First-principles data

- B1 lead monotelluride: PBE ne − no 0.000
- BaCaO6Sn2 (Fm-3m): PBEsol ne − no 0.000